Computed values

1. trigonal SrCa₅Zn₄Ga₂ in P3m1: AM05 (remark: doubtful: it includes the strain energy of another functional's geometry) energy of mixing from Ca3Zn2Ga and Sr3Zn2Ga in the P-3m1 structure 8.400 meV/atom